BiAlSe₃ in R3c, #161; GGA-PBE (remark: doubtful: it includes the strain energy of another functional's geometry); enthalpy of formation -0.50 eV/atom
GaAl₂As₂Bi in P3m1, #156; LDA; calculated band gap 0.00 eV
Ga₃Sc₂Sb₅ in Imm2, #44; GGA-PBEsol; volume 31.2 A^3/atom
HfMn₆Sn₆ in P6/mmm, #191, ferromagnetic (10-11) sheets with alternating magnetization; GGA-PBE; D_calc 8.742 g/cc; mean nearest-neighbor separation 2.762 angstrom
delta′-NbN in P63/mmc, -0.8% uniaxial strain along [1-100]; r²SCAN; unit-cell edge length a 2.913 angstrom; cell length c 5.850 angstrom; D_calc 8.211 g/cc; mean nearest-neighbor separation 2.229 angstrom; shortest Nb–neighbor distance in the first coordination shell 2.229 angstrom; distance from Nb to its farthest first-shell neighbor 2.234 angstrom [experiment: unstrained NbN (hexagonal): density 8.43 g/cm³; unstrained NbN (δ', anti-NiAs type, P63/mmc): a = 2.968, c = 5.549 Å (298 K)]
SnSi₅C₆ in Cm, #8; SevenNet-l3i5 (machine-learned potential); volume 11.3 A^3/atom
MoSeTe, freestanding sheet; r²SCAN (remark: doubtful); CBM depth below vacuum 4.77 eV
KTiPCl in R3m, #160, at the lattice parameters of KTiPBr; GGA-PBEsol; magnetic moment 0.25 μ_B/atom